Within r²SCAN, Ag5SnSe5 [C2/m] is found to have a mean energy of the filled selenium 4p states measured from the Fermi level of -3.24 eV.

Ga3Ge [Fm-3m, #225] was studied in r²SCAN, where its orbital-resolved DOS at EF for Ga 4s (eV⁻¹ per Ga atom) equals 0.12, its orbital-resolved DOS at EF for Ga 4p (eV⁻¹ per Ga atom) equals 0.30, its orbital-resolved DOS at EF for Ge 4s (eV⁻¹ per Ge atom) equals 0.080 and its orbital-resolved DOS at EF for Ge 4p (eV⁻¹ per Ge atom) equals 0.36.

Within r²SCAN, Y3SeO7 [C2221] is found to have a resistivity–mean free path product along the worst axis of 229 ×10⁻¹⁶ Ω m².

Within r²SCAN, ordered Mg0.2Zn0.8Pt [P4/mmm, #123] is found to have a mean atomic volume of 14.4 Å3/atom.

LaY2PuO8 [Cmmm, #65] was studied in r²SCAN, where its calculated direct band gap equals 1.14 eV and its calculated electronic band gap Eg with SOC included equals 0.85 eV.

Within r²SCAN+rVV10, C12H20CuN10O6 [P-1] is found to have an effective density of states for holes at room temperature of 6.7e+20 cm⁻³, a spacing between the uppermost valence band and the next one of like spin of 0.27 eV and an energy offset to the valence-band maximum of the other spin channel of 0.28 eV.

TiCu2Zn3 [P4/mmm] was studied in r²SCAN, where its orbital-resolved DOS at EF for Ti 3d (eV⁻¹ per Ti atom) equals 0.82, its orbital-resolved DOS at EF for Cu 3d (eV⁻¹ per Cu atom) equals 0.069 and its orbital-resolved DOS at EF for Zn 3d (eV⁻¹ per Zn atom) equals 0.009.

Within r²SCAN, Ti3PtN [Cmcm, #63] is found to have a DOS(EF) (with SOC) of 0.65 per eV per atom and a cohesive energy with SOC of 6.10 eV per atom.